Calculated properties

gaseous GeHMeCl, name: chlorohydrido(methyl)germanium by ωB97M-V//ωB97X-D3(BJ) → Ge 4p share of the extra electron's orbital in the relaxed anion 50 %, Ge 4s share of the extra electron's orbital in the relaxed anion 20 %, Cl 3p share of the extra electron's orbital in the relaxed anion 10 %, H 1s share of the extra electron's orbital in the relaxed anion 9 %, C 2p share of the extra electron's orbital in the relaxed anion 8 %, root-mean-square radius of the extra electron's orbital in the relaxed anion 1.9 Å
gaseous GeF2, name: difluorogermylene by ωB97M-V//ωB97X-D3(BJ) → Ge 4p share of the extra electron's orbital in the relaxed anion 88 %, F 2p share of the extra electron's orbital in the relaxed anion 8 %, root-mean-square radius of the extra electron's orbital in the relaxed anion 2.1 Å
gaseous GeHI, name: iodogermylene by ωB97M-V//ωB97X-D3(BJ) → Ge 4p share of the extra electron's orbital in the relaxed anion 91 %, I 5p share of the extra electron's orbital in the relaxed anion 8 %, root-mean-square radius of the extra electron's orbital in the relaxed anion 2.0 Å
gaseous GeH3(OiPr), name: isopropoxygermane by ωB97M-V//ωB97X-D3(BJ) (remark: the ion is at best metastable) → Ge 4p share of the extra electron's orbital in the relaxed anion 47 %, H 1s share of the extra electron's orbital in the relaxed anion 16 %, O 2p share of the extra electron's orbital in the relaxed anion 15 %, Ge 4s share of the extra electron's orbital in the relaxed anion 15 %, share of the extra electron's orbital in the relaxed anion that lies outside the free atoms' occupied shells 5 %, root-mean-square radius of the extra electron's orbital in the relaxed anion 2.1 Å
gaseous GeH2Ph, name: dihydrido(phenyl)germanium by ωB97M-V//ωB97X-D3(BJ) → Ge 4p share of the extra electron's orbital in the relaxed anion 62 %, Ge 4s share of the extra electron's orbital in the relaxed anion 17 %, C 2p share of the extra electron's orbital in the relaxed anion 11 %, H 1s share of the extra electron's orbital in the relaxed anion 8 %, root-mean-square radius of the extra electron's orbital in the relaxed anion 2.0 Å
gaseous GeBr, name: bromogermylidyne radical by ωB97M-V//ωB97X-D3(BJ) → Ge 4p share of the extra electron's orbital in the relaxed anion 92 %, Br 4p share of the extra electron's orbital in the relaxed anion 7 %, root-mean-square radius of the extra electron's orbital in the relaxed anion 2.0 Å
gaseous Ge(vinyl), name: vinylgermanium by ωB97M-V//ωB97X-D3(BJ) → Ge 4p share of the extra electron's orbital in the relaxed anion 84 %, C 2p share of the extra electron's orbital in the relaxed anion 16 %, root-mean-square radius of the extra electron's orbital in the relaxed anion 2.1 Å